Computed values

We ran DFT (r2SCAN) on Fe2CoAl4 (I4/mmm) and found that its mean atomic volume is 13 Å³/atom.